According to PBEsol, a neutral vacancy on the indium sublattice (next to 12 Cu and 4 In) in AgCu8In3 intermetallic (P3m1) (36-site supercell, all Δμ = 0 relative to the elemental phases) has a formation energy of 1.2 eV.

At the HSE06+D3(BJ) level, a neutral selenium-on-tellurium antisite defect in ordered In0.5Ga0.5Se0.75Te0.25 (Cm) (48-site supercell, all Δμ = 0 relative to the elemental phases) (remark: doubtful: it includes the strain energy of another functional's geometry) shows a formation energy of -0.5 eV.

According to r²SCAN, a neutral indium-on-palladium antisite defect (site 4 of 5) in MgPd14In intermetallic (P4/mmm) (32-site supercell, all Δμ = 0 relative to the elemental phases) has a formation energy of -0.7 eV.

According to PET-MAD-S 1.6 (machine-learned potential), a neutral palladium-on-bismuth antisite defect in Mg2PdBi intermetallic (P4/mmm) (32-site supercell, all Δμ = 0 relative to the elemental phases) has a formation energy of -1.1 eV.

At the PBEsol level, a neutral vacancy on the copper sublattice (4-fold site) in covellite CuS (P6_3/mmc) (36-atom simulation cell, S-rich chemical potentials) shows a formation energy of 0.3 eV.

At the r²SCAN level, a neutral vacancy on the tellurium sublattice (site 1 of 3) in a sheet of Hf2PtSe3Te3 (27-site supercell, all Δμ = 0 relative to the elemental phases) shows a formation energy of 1.1 eV.

At the SevenNet-0 (machine-learned potential) level, a neutral palladium-on-vanadium antisite defect in VPd4Cu3 intermetallic (Pmma) (32-site supercell, all Δμ = 0 relative to the elemental phases) shows a formation energy of 0.3 eV.

According to HSE06, a neutral vacancy on the phosphorus sublattice (site 3 of 4) in indium aluminum phosphide InAl6P7 (I-4m2) (28-site supercell, all Δμ = 0 relative to the elemental phases) (remark: doubtful: it includes the strain energy of another functional's geometry) has a formation energy of 4.5 eV.

At the HSE06 level, a neutral titanium-on-palladium antisite defect in Ti5Pd intermetallic (P4/mmm) (24-atom simulation cell, Ti-rich chemical potentials) (remark: doubtful: it includes the strain energy of another functional's geometry) shows a formation energy of 1.5 eV.

According to HSE06, a neutral vacancy on the fluorine sublattice (site 4 of 6) in cesium tin gallium fluoride CsSnGaF6 (P1) (27-site supercell, all Δμ = 0 relative to the elemental phases) (remark: doubtful: it includes the strain energy of another functional's geometry) has a formation energy of 5.3 eV.

At the TM level, a neutral Ga vacancy (next to 3 N) in Ga3N2P (P3m1) (24-atom cell, from the pure elements) (remark: doubtful: it includes the strain energy of another functional's geometry) shows a formation energy of 4.2 eV.

According to MACE-MPA-0 (machine-learned potential), a neutral Pt vacancy (site 5 of 5) in Pt12AgZn3 (P4/mmm) (32-atom cell, from the pure elements) has a formation energy of 1.2 eV.

According to r²SCAN, a neutral S vacancy in Co3Sn2S2 (R-3m) (28-atom cell, from the pure elements) has a formation energy of 2.4 eV.

According to vdW-DF2, a neutral Sn interstitial in Sn2Ge5C (Pm) (32-atom cell, from the pure elements) (remark: doubtful: it includes the strain energy of another functional's geometry) has a formation energy of 3.5 eV.

According to TPSS, a neutral aluminum-on-silver antisite defect in silver aluminum tin selenide AgAlSnSe4 (Imma) (28-site supercell, all Δμ = 0 relative to the elemental phases) (remark: doubtful: it includes the strain energy of another functional's geometry) has a formation energy of -1.1 eV.

At the optB88-vdW level, a neutral vacancy on the selenium sublattice (next to 2 Hf and 1 Te) in HfTeSe4 (C2/m) (36-site supercell, all Δμ = 0 relative to the elemental phases) shows a formation energy of 1.7 eV.

At the r²SCAN+rVV10 level, a neutral vacancy on the tungsten sublattice (next to 12 Co, 1 Nb and 3 Ta) in ordered Ta0.5Nb0.5WCo4 (P3m1) (36-site supercell, all Δμ = 0 relative to the elemental phases) (remark: doubtful: it includes the strain energy of another functional's geometry) shows a formation energy of -1.2 eV.

According to HSE06, a neutral Pd vacancy (site 2 of 5) in HfPd14Al (P4/mmm) (32-atom cell, from the pure elements) (remark: doubtful: it includes the strain energy of another functional's geometry) has a formation energy of 1.3 eV.

According to r²SCAN, the neutral oxygen interstitial in Ti2Mo6CN3 (C2) (36-site supercell, all Δμ = 0 relative to the elemental phases) has a formation energy of -2.5 eV.

According to r²SCAN, a neutral antimony-on-indium antisite defect (site 1 of 5) in In5Al2P4Sb3 (Cm) (42-site supercell, all Δμ = 0 relative to the elemental phases) has a formation energy of 1.7 eV.

At the vdW-DF-C09 level, a neutral F interstitial in ZnNbF6 (R-3) (32-atom cell, from the pure elements) (remark: doubtful: it includes the strain energy of another functional's geometry) shows a formation energy of -4.2 eV.

At the PBEsol level, a neutral vacancy on the vanadium sublattice (site 3 of 4) in Ta3V8Au intermetallic (P3m1) (36-site supercell, all Δμ = 0 relative to the elemental phases) shows a formation energy of 2.4 eV.

At the r²SCAN level, a neutral vacancy on the nitrogen sublattice (next to 3 Hf and 3 Nb) in hafnium niobium vanadium nitride HfNb2VN4 (P3m1) (32-site supercell, all Δμ = 0 relative to the elemental phases) (remark: doubtful) shows a formation energy of 3.5 eV.

According to r²SCAN+SOC, a neutral Ru vacancy (next to 7 Al, 6 Ru and 1 Ta) in TaRu6Al5 (Cmmm) (36-atom cell, from the pure elements) (remark: doubtful: it includes the strain energy of another functional's geometry) has a formation energy of 2.1 eV.

According to SevenNet-0 (machine-learned potential), a neutral vacancy on the oxygen sublattice (2-fold site) in zinc titanium oxide ZnTiO3 (P-1) (30-site supercell, all Δμ = 0 relative to the elemental phases) (remark: doubtful: a label or description may not fit the structure that was computed) has a formation energy of 4.7 eV.

At the PBEsol level, a neutral vacancy on the copper sublattice in silver copper chloride AgCu2Cl4 (P-42m) (28-site supercell, all Δμ = 0 relative to the elemental phases) (remark: doubtful) shows a formation energy of 1.2 eV.

At the rVV10 level, a neutral vacancy on the zirconium sublattice in zirconium niobium telluride ZrNbTe4 (P-3m1) (24-site supercell, all Δμ = 0 relative to the elemental phases) shows a formation energy of 4.0 eV.

According to PBEsol, a neutral Si vacancy (next to 3 Al and 6 Y) in YAlSi (P31m) (27-atom cell, from the pure elements) has a formation energy of 2.3 eV.

At the SevenNet-l3i5 (machine-learned potential) level, a neutral vacancy on the germanium sublattice (site 5 of 15) in ordered Sn0.0625Ge0.9375 (R3m) (48-atom simulation cell, Sn-rich chemical potentials) shows a formation energy of 1.6 eV.

At the PBEsol level, a neutral vacancy on the ruthenium sublattice (8-fold site) in Sc4Ru3Ga intermetallic (R-3m) (32-site supercell, all Δμ = 0 relative to the elemental phases) shows a formation energy of 1.5 eV.

According to HSE06, a neutral vacancy on the nickel sublattice (10-fold site) in LaNi6Cu6 intermetallic (C2/m) (26-site supercell, all Δμ = 0 relative to the elemental phases) (remark: doubtful: it includes the strain energy of another functional's geometry) has a formation energy of 1.0 eV.

At the PBEsol level, neutral interstitial silicon in barium gallium silicide Ba5Ga5Si (P-6m2) (33-site supercell, all Δμ = 0 relative to the elemental phases) shows a formation energy of 0.3 eV.